DFT results

| Crystal | Case | Functional | Result |
|---|---|---|---|
| aqueous Al(OH)2(H2O)-OAl(OH)2(H2O) | before any attack on the bond shown by the dash, its lowest tautomer has a proton moved | ωB97M-V/SMD//B3LYP-D4 | Wiberg bond order (WBO) of the aluminum–oxygen bond to the leaving group 0.41; central Al atomic charge (IAO) 1.58 e; partial charge on the leaving oxygen from intrinsic atomic orbital analysis -0.90 e; energy of the highest occupied molecular orbital -10.886 eV; lowest unoccupied MO energy (orbital may be spatially diffuse) 0.419 eV |
| second transition state in the aqueous cleavage of the Al-O bond of [Al(OH)3-OSi(OH)3]⁻ (a cluster model of a silicate of Al) by H2O2 (keeping its O-O bond) | 3 further explicit waters, etchant at 1 mol/L, a path on which the metal first binds the new group; at this point: 2 H transfers | ωB97M-V/SMD//B3LYP-D4 | Wiberg bond order (WBO) of the aluminum–oxygen bond to the leaving group 0.37; central Al atomic charge (IAO) 1.44 e; partial charge on the leaving oxygen from intrinsic atomic orbital analysis -0.98 e |
| the second transition state in the aqueous cleavage of the Al-O bond of Al(OH)2(H2O)-OAl(OH)2(H2O) (a cluster model of Al2O3) by HCl | 3 further explicit waters, etchant at 1 mol/L, its parts already together, a path on which the metal first binds the new group; at this point: Al-O breaks | ωB97M-V/SMD//B3LYP-D4 | Wiberg bond order (WBO) of the aluminum–oxygen bond to the leaving group 0.10; central Al atomic charge (IAO) 1.35 e; partial charge on the leaving oxygen from intrinsic atomic orbital analysis -0.90 e |
| transition state in the aqueous cleavage of the Al-O bond of Al(OH)F(H2O)-OAl(OH)2(H2O) (a cluster model of Al2O3) by acid hydrolysis with H3O⁺ | 3 further explicit waters, etchant at 1 mol/L, hydrolysis; at this point: Al-O breaks | ωB97M-V/SMD//B3LYP-D4 | Wiberg bond order (WBO) of the aluminum–oxygen bond to the leaving group 0.09; central Al atomic charge (IAO) 1.57 e; partial charge on the leaving oxygen from intrinsic atomic orbital analysis -0.90 e |
| the first transition state in the aqueous cleavage of the Al-O bond of Al(OH)2(H2O)-OAl(OH)2(H2O) (a cluster model of Al2O3) by HCl | 3 further explicit waters, etchant at 1 mol/L, its parts already together, a path on which the metal first binds the new group; at this point: Al-Cl forms | ωB97M-V/SMD//B3LYP-D4 | Wiberg bond order (WBO) of the aluminum–oxygen bond to the leaving group 0.44; central Al atomic charge (IAO) 1.51 e; partial charge on the leaving oxygen from intrinsic atomic orbital analysis -0.90 e; Wiberg bond index of the forming Al–Cl bond 0.23 |
| third transition state in the aqueous cleavage of the Al-O bond of Al(OH)2(H2O)-OSi(OH)3 (a cluster model of a silicate of Al) by H3PO4 | 3 further explicit waters, etchant at 1 mol/L, a path on which the metal first binds the new group; at this point: 2 H transfers | ωB97M-V/SMD//B3LYP-D4 | Wiberg bond order (WBO) of the aluminum–oxygen bond to the leaving group 0.40; central Al atomic charge (IAO) 1.51 e; partial charge on the leaving oxygen from intrinsic atomic orbital analysis -0.98 e |
| Al-O scission intermediate (Al₂O₃ model cluster: Al(OH)₂(H₂O)-OAl(OH)₂(H₂O), etchant: H₃PO₄, solvent: water) | 3 further explicit waters, etchant at 1 mol/L, a path on which the metal first binds the new group; at this point: with the bond whole and a new group other than water on the metal | ωB97M-V/SMD//B3LYP-D4 | Wiberg bond order (WBO) of the aluminum–oxygen bond to the leaving group 0.38; central Al atomic charge (IAO) 1.52 e; partial charge on the leaving oxygen from intrinsic atomic orbital analysis -0.88 e |
| the intermediate in the aqueous cleavage of the Al-O bond of AlF2(H2O)-OAl(OH)2(H2O) (a cluster model of Al2O3) by HCl | 3 further explicit waters, etchant at 1 mol/L, its parts already together, a path on which the metal first binds the new group; at this point: with the bond whole and a new group other than water on the metal | ωB97M-V/SMD//B3LYP-D4 | Wiberg bond order (WBO) of the aluminum–oxygen bond to the leaving group 0.35; central Al atomic charge (IAO) 1.40 e; partial charge on the leaving oxygen from intrinsic atomic orbital analysis -0.89 e; Wiberg bond index of the newly formed Al–Cl bond 0.55 |
| the first transition state in the aqueous cleavage of the Al-O bond of Al(OH)2(H2O)-OSi(OH)3 (a cluster model of a silicate of Al) by F⁻ | 3 further explicit waters, etchant at 1 mol/L, a path on which the metal first binds the new group; at this point: Al-F forms | ωB97M-V/SMD//B3LYP-D4 | Wiberg bond order (WBO) of the aluminum–oxygen bond to the leaving group 0.57; central Al atomic charge (IAO) 1.50 e; partial charge on the leaving oxygen from intrinsic atomic orbital analysis -1.08 e; Wiberg bond index of the forming Al–F bond 0.11 |
| Al-O scission intermediate (Al₂O₃ model cluster: AlF₂(H₂O)-OAl(OH)₂(H₂O), etchant: H₃PO₄, solvent: water) | 3 further explicit waters, etchant at 1 mol/L, a path on which the metal first binds the new group; at this point: with the bond whole and a new group other than water on the metal | ωB97M-V/SMD//B3LYP-D4 | Wiberg bond order (WBO) of the aluminum–oxygen bond to the leaving group 0.37; central Al atomic charge (IAO) 1.57 e; partial charge on the leaving oxygen from intrinsic atomic orbital analysis -0.88 e |
| first transition structure for H₃O⁺-assisted scission of the Al-O bond of Al(OH)F(H₂O)-OAl(OH)₂(H₂O), a molecular model of Al₂O₃, by HF in water | 3 further explicit waters, etchant at 1 mol/L, its parts already together, a path on which the metal first binds the new group; at this point: Al-F forms and H transfer | ωB97M-V/SMD//B3LYP-D4 | Wiberg bond order (WBO) of the aluminum–oxygen bond to the leaving group 0.40; central Al atomic charge (IAO) 1.59 e; partial charge on the leaving oxygen from intrinsic atomic orbital analysis -0.90 e; Wiberg bond index of the forming Al–F bond 0.07 |
| the first intermediate in the aqueous cleavage of the Al-O bond of Al(OH)2(H2O)-OSi(OH)3 (a cluster model of a silicate of Al) by HF2⁻ with NH4⁺ | 3 further explicit waters, etchant at 1 mol/L, its parts already together, a path on which the metal first binds the new group; at this point: with the bond whole and a new group other than water on the metal | ωB97M-V/SMD//B3LYP-D4 | Wiberg bond order (WBO) of the aluminum–oxygen bond to the leaving group 0.57; central Al atomic charge (IAO) 1.60 e; partial charge on the leaving oxygen from intrinsic atomic orbital analysis -1.06 e; Wiberg bond index of the newly formed Al–F bond 0.57 |
| the second intermediate in the aqueous cleavage of the Al-O bond of [Al(OH)3-OSi(OH)3]⁻ (a cluster model of a silicate of Al) by HF with H3O⁺ | 3 further explicit waters, etchant at 1 mol/L, its parts already together, a path on which the metal first binds the new group; at this point: with the bond whole and a new group other than water on the metal | ωB97M-V/SMD//B3LYP-D4 | Wiberg bond order (WBO) of the aluminum–oxygen bond to the leaving group 0.35; central Al atomic charge (IAO) 1.53 e; partial charge on the leaving oxygen from intrinsic atomic orbital analysis -0.88 e; Wiberg bond index of the newly formed Al–F bond 0.51 |
| the third transition state in the aqueous cleavage of the Al-O bond of [Al(OH)3-OSi(OH)3]⁻ (a cluster model of a silicate of Al) by H3PO4 | 3 further explicit waters, etchant at 1 mol/L, a path on which the metal first binds the new group; at this point: Al-O breaks | ωB97M-V/SMD//B3LYP-D4 | Wiberg bond order (WBO) of the aluminum–oxygen bond to the leaving group 0.13; central Al atomic charge (IAO) 1.51 e; partial charge on the leaving oxygen from intrinsic atomic orbital analysis -0.90 e |
| the second transition state in the aqueous cleavage of the Al-O bond of Al(OH)F(H2O)-OAl(OH)2(H2O) (a cluster model of Al2O3) by H3PO4 | 3 further explicit waters, etchant at 1 mol/L, a path on which the metal first binds the new group; at this point: Al-O breaks and H transfer | ωB97M-V/SMD//B3LYP-D4 | Wiberg bond order (WBO) of the aluminum–oxygen bond to the leaving group 0.14; central Al atomic charge (IAO) 1.57 e; partial charge on the leaving oxygen from intrinsic atomic orbital analysis -0.89 e |
| first transition state in the aqueous cleavage of the Al-O bond of Al(OH)2(H2O)-OSi(OH)3 (a cluster model of a silicate of Al) by acetic acid | 3 further explicit waters, etchant at 1 mol/L, a path on which the metal first binds the new group; at this point: Al-O forms | ωB97M-V/SMD//B3LYP-D4 | Wiberg bond order (WBO) of the aluminum–oxygen bond to the leaving group 0.58; central Al atomic charge (IAO) 1.52 e; partial charge on the leaving oxygen from intrinsic atomic orbital analysis -1.07 e; Wiberg bond index of the forming Al–O bond 0.12 |
| the third transition state in the aqueous cleavage of the Al-O bond of Al(OH)2(H2O)-OSi(OH)3 (a cluster model of a silicate of Al) by two HF | 3 further explicit waters, etchant at 1 mol/L, its parts already together, a path on which the metal first binds the new group; at this point: 2 H transfers | ωB97M-V/SMD//B3LYP-D4 | Wiberg bond order (WBO) of the aluminum–oxygen bond to the leaving group 0.35; central Al atomic charge (IAO) 1.49 e; partial charge on the leaving oxygen from intrinsic atomic orbital analysis -0.95 e |
| the first intermediate in the aqueous cleavage of the Al-O bond of Al(OH)F(H2O)-OAl(OH)2(H2O) (a cluster model of Al2O3) by HF2⁻ | 3 further explicit waters, etchant at 1 mol/L, a path on which the metal first binds the new group; at this point: with the bond whole and a new group other than water on the metal | ωB97M-V/SMD//B3LYP-D4 | Wiberg bond order (WBO) of the aluminum–oxygen bond to the leaving group 0.37; central Al atomic charge (IAO) 1.51 e; partial charge on the leaving oxygen from intrinsic atomic orbital analysis -0.91 e |
| the fourth transition state in the aqueous cleavage of the Al-O bond of Al(OH)2(H2O)-OSi(OH)3 (a cluster model of a silicate of Al) by HF2⁻ | 3 further explicit waters, etchant at 1 mol/L, a path on which the metal first binds the new group; at this point: Al-O breaks | ωB97M-V/SMD//B3LYP-D4 | Wiberg bond order (WBO) of the aluminum–oxygen bond to the leaving group 0.13; central Al atomic charge (IAO) 1.56 e; partial charge on the leaving oxygen from intrinsic atomic orbital analysis -0.89 e |
| second transition state in the aqueous cleavage of the Al-O bond of Al(OH)2(H2O)-OAl(OH)2(H2O) (a cluster model of Al2O3) by H2O2 (keeping its O-O bond) | 3 further explicit waters, etchant at 1 mol/L, a path on which the metal first binds the new group; at this point: H transfer | ωB97M-V/SMD//B3LYP-D4 | Wiberg bond order (WBO) of the aluminum–oxygen bond to the leaving group 0.44; central Al atomic charge (IAO) 1.50 e; partial charge on the leaving oxygen from intrinsic atomic orbital analysis -0.91 e |
| water-solvated AlF₂(H₂O)-OAl(OH)₂(H₂O) | before any attack on the bond shown by the dash, its lowest tautomer has a proton moved | ωB97M-V/SMD//B3LYP-D4 | Wiberg bond order (WBO) of the aluminum–oxygen bond to the leaving group 0.43; central Al atomic charge (IAO) 1.68 e; partial charge on the leaving oxygen from intrinsic atomic orbital analysis -0.90 e; energy of the highest occupied molecular orbital -11.103 eV; lowest unoccupied MO energy (orbital may be spatially diffuse) 0.405 eV |
| third transition state in the aqueous cleavage of the Al-O bond of Al(OH)2(H2O)-OSi(OH)3 (a cluster model of a silicate of Al) by acetic acid | 3 further explicit waters, etchant at 1 mol/L, a path on which the metal first binds the new group; at this point: Al-O breaks | ωB97M-V/SMD//B3LYP-D4 | Wiberg bond order (WBO) of the aluminum–oxygen bond to the leaving group 0.08; central Al atomic charge (IAO) 1.55 e; partial charge on the leaving oxygen from intrinsic atomic orbital analysis -0.90 e |
| first transition state in the aqueous cleavage of the Al-O bond of Al(OH)2(H2O)-OSi(OH)3 (a cluster model of a silicate of Al) by H2PO4⁻ | 3 further explicit waters, etchant at 1 mol/L, a path on which the metal first binds the new group; at this point: Al-O forms and H transfer | ωB97M-V/SMD//B3LYP-D4 | Wiberg bond order (WBO) of the aluminum–oxygen bond to the leaving group 0.57; central Al atomic charge (IAO) 1.50 e; partial charge on the leaving oxygen from intrinsic atomic orbital analysis -1.07 e; Wiberg bond index of the forming Al–O bond 0.13 |
| the first intermediate in the aqueous cleavage of the Al-O bond of [Al(OH)3-OSi(OH)3]⁻ (a cluster model of a silicate of Al) by HF | 3 further explicit waters, etchant at 1 mol/L, a path on which the metal first binds the new group; at this point: with the bond whole and a new group other than water on the metal | ωB97M-V/SMD//B3LYP-D4 | Wiberg bond order (WBO) of the aluminum–oxygen bond to the leaving group 0.58; central Al atomic charge (IAO) 1.56 e; partial charge on the leaving oxygen from intrinsic atomic orbital analysis -1.08 e; Wiberg bond index of the newly formed Al–F bond 0.55 |